Simulation summary

interstitial Ni atom in sp²-bonded a-BN, net charge 0, mean of per-cell minimum-energy sites by r²SCAN (remark: this method missed its lab check; the glass is a bond-switching model) => distance from Ni to its nearest neighbor 1.89 angstrom